Simulation summary

Q: What does PBEsol give for Pb3S2Se (space group P-3m1)?
A: The lattice constant a is 4.220 angstrom, the c-axis length is 10.33 angstrom, the crystal density is 7.966 g/cc and the average nearest-neighbor distance is 2.971 angstrom.